When the H–vacancy complex (H_i–V_Cd) in zinc-blende cadmium telluride (charge +1, Cs symmetry) is calculated with DFT (r2SCAN), the d(H–Te) at the defect (64-atom host supercell, 1 k-point) is 1.664 Å and the total spin magnetic moment is 0 Bohr magnetons.